DFT results

crystal, case, functional, remark, κ_ph [W/mK], isotopically pure lattice thermal conductivity [W/mK], phonon thermal conductivity κ_ph in grains of size 100 nm [W/mK], lattice thermal diffusivity α_L [mm²/s], C_V [MJ/(m³ K)], heat-capacity-weighted anharmonic phonon linewidth as a percentage of frequency
AlTi₃C₂ MAX phase, at T = 600 K, r²SCAN, "metallic, and in good metals electrons carry most of the heat; by r2SCAN, their part is 43 W/(m K) at 300 K; the lattice part leaves out scattering by electrons, so may be too high", 15, 16, 12, 5.1, 3.01, 1.1